Compound	Symmetry	System	Theory	Result
Sn₃CdTe₄	P4/mmm	-	AM05	heat of formation -0.27 eV atom⁻¹
ordered Al₀.₈Ga₀.₂As	Imm2	-	GFN1-xTB (tight binding)	cell volume per atom 22.1 Å³ per atom
Ir₂YMg₂	I4/mmm	keeping the Mg₂YFe₂ lattice	optB88-vdW	DOS within ~0.2 eV of EF 0.427 states/eV per atom
CoMn₂Ge	F-43m	-3% (001) biaxial strain	PET-OMat-S (machine-learned potential)	lowest q = 0 optical phonon frequency ν_opt (minus sign if imaginary) 204.4 cm⁻¹
Al₅Ga₂As₂Sb₅	R3m	ε_[0001] = +2.4%, uniaxial	hybrid DFT (HSE06)	cell volume per atom 27.8 Å³ per atom
Ga₂Co₃MnW₂	I4mm	-	MACE-MPA-0 (machine-learned potential)	heat of formation -0.12 eV atom⁻¹
ordered Mg₀.₂Zn₀.₈Se	I-4m2	-	hybrid DFT (HSE06)	cell volume per atom 23.8 Å³ per atom
In₂La₃Ge	P-3m1	-	DFT (PBEsol)	bulk resistivity × MFP, basal plane 28.53 10⁻¹⁶ Ω m²; out-of-plane (c-axis) ρλ product 27.11 10⁻¹⁶ Ω m²; Voigt-Reuss-Hill Poisson ratio ν_VRH 0.360; longitudinal sound velocity vl (polycrystalline) 3.364 km s⁻¹; polycrystalline transverse sound velocity 1.574 km s⁻¹; Debye characteristic temperature from elastic data 174.0 K